Task: estimate the DFT-r2SCAN result for RbGe3TaO9 (P-6c2).
Answer: E above hull 7 meV/atom, cohesive energy (E_coh) 5.49 eV/atom, density 4.73 g cm⁻³ and heat of formation with spin-orbit effects included -2.212 eV/atom